Simulation summary

MACE-MPA-0 (machine-learned potential) gives CsCN in Pmmn (remark: without LO-TO splitting) a maximum zone-center phonon frequency (no LO-TO splitting) of 2119 cm-1.

MS-PBEl predicts that Cr3C in Pnma (remark: doubtful: it includes the strain energy of another functional's geometry) has a ΔE_f of 0.08 eV/atom.

DFT-r2SCAN gives LiCo2SbSe4 in I-42m (-1.5% (001) biaxial strain) a volume of 22.0 Å³/atom.

DFT-PBEsol predicts that PtMn in P4/mmm (remark: doubtful: the run may have ended in a false, metastable or unconverged electronic or spin state) has an a-axis lattice constant of 2.742 Å and a lattice constant c of 3.696 Å. When it is measured, a = 2.827 Å (β1, primitive tetragonal, 50 at.% Pt, c/a = 1.298, X-ray diffraction).

PET-OMat-S (machine-learned potential) gives CrMnNi6 in P4/mmm a Voigt–Reuss–Hill shear modulus of 95.83 GPa, a Young's modulus (Voigt–Reuss–Hill average) of 244.6 GPa, a c11 of 260.2 GPa, a c12 of 144.1 GPa, a c13 of 142.2 GPa and a c33 of 262.3 GPa.

DFT-HSE06 predicts that KHCl2 in R-3m has a calculated lowest direct band-gap energy E_dir of 6.762 eV and a directionally averaged hole effective mass (harmonic mean) of 1.874 m_e.

HSE06+D3 predicts that C5BCl2MnO5 in Fdd2 has a calculated bandgap energy of 5.11 eV.

DFT (LDA) predicts that Mo2Ru3 in P3m1 (8 GPa) has a DOS within ~0.2 eV of E_F of 0.898 states/eV per atom.

rVV10 gives C2HCl5 in Pnma (1 GPa) a volume of 19.3 Å³/atom.

DFT-PBEsol predicts that MgCd2HgS4 in I-42m (uniaxially strained by -0.8% along [100]) has an absorption edge at α = 10 μm⁻¹ of 2.617 eV, a R at 589 nm of 22.34 %, a n(589 nm) of 2.759, an imaginary refractive index (589 nm) of 0.284, a n(193 nm) of 2.122 and an imaginary refractive index (193 nm) of 1.521.

DFT-HSE06 gives AgBC4P4 in P-43m a ΔE_f of 1.00 eV/atom.

DFT-r2SCAN gives Ti6AlPb in P-6m2 (remark: doubtful: the average over energy may be far from the value at the Fermi level itself, and can even change the other way) a DOS within ~0.2 eV of E_F of 0.807 states/eV per atom.

GAM gives Au2Sn3Pb in P4_2/mcm a ΔE relative to the Pn-3m configuration of -7.045 meV atom⁻¹.

LAK gives LiMgPtAs in F-43m a DOS within ~0.2 eV of E_F of 0.128 states/eV per atom.

PET-OMat-S (machine-learned potential) predicts that PtPd2NiGe4 in Pm has a lowest zone-centre optic mode frequency (negative when imaginary) of 69.57 cm-1.

DFT-PBEsol predicts that CV2 in Pbcn has a DOS within ~0.4 eV of E_F of 0.662 states/eV per atom.

PET-OMat-S (machine-learned potential) predicts that Ge3Sn8C in P3m1 (+1.5% (0001) biaxial strain) has a strain energy per atom of 3.461 meV atom⁻¹ and a direction-averaged in-plane stress σ_ip (positive for tension) of 1.203 GPa.

SG4 gives La2Zr2Se7 in Fd-3m a calculated lowest direct band-gap energy E_dir of 0.890 eV.

BEEF-vdW gives Cd6S4SeTe in Cm (remark: doubtful: it includes the strain energy of another functional's geometry) a ΔE_f of -0.60 eV/atom.

MS-PBEl predicts that LaMnTiGe2 in I-4m2 (remark: doubtful) has a magnetization M of 0.38 Bohr magnetons per atom.

DFT-r2SCAN predicts that Nb3Ag2 in P63/mmc has a crystal density of 8.054 g/cm³, a nearest-neighbor distance averaged over all atoms of 2.688 Å, an a-axis lattice constant of 4.696 Å, a lattice constant c of 10.68 Å and an Ag-site bond length averaged over the 8 nearest neighbours of 2.819 Å.

r2SCAN+rVV10 gives HfZrTiPtS8 in P2/m a ΔE_f of -1.40 eV/atom.

PBE0-1/3 gives La7YO12 in Pm (12 GPa) a calculated bandgap energy of 5.04 eV.

DFT-r2SCAN gives MgSc2Zr in P4/mmm an a-axis lattice constant of 3.289 Å, a lattice constant c of 8.802 Å, a crystal density of 3.583 g/cm³ and a nearest-neighbor distance averaged over all atoms of 3.192 Å.

DFT-HSE06 gives Sr2Sc2O5 in P4/mmm (remark: doubtful) a directionally averaged hole effective mass (harmonic mean) of 1.125 m_e.

r2SCAN-L gives Li8Ag in I4/mmm a ΔE_f of -0.06 eV/atom.

MS-PBEl gives NbNi2 in I4/mmm a volume of 13.0 Å³/atom.

DFT-PBEsol predicts that Y4AsSb2Se in Imma (Imma atomic arrangement with 46% mixed pairs) has a volume of 26.0 Å³/atom.

DFT-r2SCAN predicts that Ca7As3O2 in I4/mmm has a DOS within ~0.4 eV of E_F of 0.427 states/eV per atom, a Voigt–Reuss–Hill shear modulus of 37.09 GPa, a Young's modulus (Voigt–Reuss–Hill average) of 92.60 GPa, a c11 of 114.6 GPa, a c12 of 35.92 GPa and a c13 of 39.54 GPa.

PET-MAD-S 1.6 (machine-learned potential) predicts that Pb3Si3N8 in P-6 (+0.8% (0001) biaxial strain) has a volume of 14.1 Å³/atom.

DFT (LDA) predicts that Cd4S2SeTe in P3m1 (remark: without LO-TO splitting) has a maximum zone-center phonon frequency (no LO-TO splitting) of 291 cm-1.

MACE-MPA-0 (machine-learned potential) gives La4Ir3Ge in Pmm2 (remark: without LO-TO splitting) a maximum zone-center phonon frequency (no LO-TO splitting) of 172 cm-1.